Calculated properties

Task: estimate the LAK on r2SCAN geometries result for an H atom (neighbours Zn at 1.69 Å (which has 4 O), In at 1.85 Å (5 O); nearest O at 2.54 and 2.55 Å) at interstitial H (charge -1; as H on metal; nearest metals Zn at 1.7 Å, In at 1.8 Å, Ga at 2.9 Å, Zn at 3.0 Å and In at 3.2 Å) in amorphous InGaZnO4 (remark: such values missed their lab check, which had only other elements; a learned potential made the glass; usually not the lowest form at this charge; includes a lasting rearrangement of the glass).
Answer: ²H quadrupolar coupling constant (C_Q) 0.077 MHz and asymmetry parameter η of the electric field gradient tensor 0.15